DFT results

amorphous ternary oxide containing indium and zinc in a mole ratio of 1 to 2, In atom (bonded to 5 O and 1 H; to 6 O without the defect; 2.37 Å from the defect) at an O vacancy with one H 2.5 Å away (charge -1; as H on metal; the missing O was bonded to 1 In and 3 Zn; the metals nearest to the vacant site are In at 1.6 Å, Zn at 1.8 Å, Zn at 1.8 Å, Zn at 2.1 Å and In at 3.4 Å) | r2SCAN (remark: not checked against measurements; a learned potential made the glass; it may ionize in a larger cell; metals trap two of the electrons, and in HSE06 such forms are almost never as stable as charge +1; without the cell's charged background, about 0.2 eV higher per unit of positive charge; with the core hole its sign may differ) | In 1s binding energy shift in the initial-state approximation, relative to the In mean in the pristine film 0.24 eV | initial-state In 1s core-level binding energy shift relative to the same atom in the defect-free structure -0.21 eV
amorphous In-Zn oxide (In:Zn = 2:1), Zn atom (bonded to 4 O; 2.88 Å from the defect) at interstitial H (charge +1; as a hydroxyl; nearest metals Zn at 2.3 Å, Zn at 2.4 Å, In at 2.7 Å, Zn at 2.9 Å and In at 2.9 Å) | LAK on r2SCAN geometries (remark: such values missed their lab check; a learned potential made the glass) | zinc-67 quadrupolar coupling C_Q -21.7 MHz
Cu(P(CH3)3)Cp adsorbed on Al-terminated θ-CuAl2(001) precovered with 16.4 H per nm², in-plane cell area 1.83 nm² | optB88-vdW//rev-vdW-DF2 (remark: the same calculation in rev-vdW-DF2 missed its lab check on clean surfaces; may include a further rebuilding of the surface) | formation energy (against Cu(P(CH3)3)Cp(g)) -0.96 eV | ΔΔE_ads vs. clean surface (positive = weaker binding) 0.97 eV
alpha-Al₂O₃ in R3̄c, Mg–Cl complex (Mg_Al–Cl_O), charge +1, spin 1/2, about C1 symmetry, nucleus: Al with 5 O at 1.77 to 2.02 Å and 1 Cl at 2.26 Å, 2.02 Å from the atom with the most spin | HSE06 (remark: this charge is never the stable one; the isotropic part lacks core polarization) | isotropic ²⁷Al HFCC -9.88 MHz | b(²⁷Al) = (A∥ − A_iso)/2 0.80 MHz
HfO₂(1̄11) (monoclinic, hydroxylated, 2.3 terminal OH nm⁻² + 2.3 bridging OH nm⁻²), Cl atom (bonded to Ge; accepting an H bond from O; one of 3 alike) of intact adsorbed GeCl4, at a coverage of 0.76/nm² | HSE06 ΔSCF on r2SCAN+rVV10 geometries (remark: not checked against measurements; at best metastable, as a reacted form is lower) | Cl 2p3/2 binding energy shift relative to Cl bonded to Ge in gas-phase GeCl₄ -2.98 eV
Si₀.₅Ge₀.₅(100)-p(2×2) (clean, asymmetric-dimer model), surface Si atom (bonded to 2 Si and Ge, and to O of the adsorbate; 0.7 Å below the adsorbate-free surface's top heavy atom) beside intact adsorbed EtOH, at a coverage of 0.82/nm² | r2SCAN ΔSCF on r2SCAN+rVV10 geometries (remark: one random arrangement of the alloy) | Si 2p3/2 core-level binding energy (CLBE, from the surface's pre-adsorption vacuum level, aligned to one measured peak) 105.04 eV | XPS chemical shift of Si 2p3/2 from the substrate component 0.83 eV | Si 2p3/2 initial-state shift vs. the substrate line 0.65 eV | Si 2p3/2 XPS shift due to final-state effects, measured from the substrate's own peak 0.18 eV
CoSn in P6/mmm, CoSn structure, sheared on the (0001) plane in the [1̄21̄0] direction, all other stresses zero | r2SCAN (remark: run without spin, though a magnetic state lies lower at the highest stress) | interatomic distance of the most elongated Co-Sn neighbor pair at 17.5% applied shear strain 2.822 Å | interatomic distance of the most elongated Co-Sn neighbor pair at 21% applied shear strain 2.879 Å | interatomic distance of the most elongated Co-Sn neighbor pair at 24.5% applied shear strain 2.938 Å | interatomic distance of the most elongated Co-Sn neighbor pair at 28% applied shear strain 2.997 Å | interatomic distance of the most elongated Co-Sn neighbor pair at 31.5% applied shear strain 3.057 Å | interatomic distance of the most elongated Co-Sn neighbor pair at 35% applied shear strain 3.118 Å
a-In–Ga–Zn–O with cation ratio In:Ga:Zn = 1:2:1, O atom (bonded to 2 In and 2 Ga at 1.87 to 2.38 Å), defect-free quenched configuration #5 | HSE06 on r2SCAN geometries (remark: such values missed their lab check; a learned potential made the glass) | ¹⁷O quadrupolar coupling constant C_Q 2.66 MHz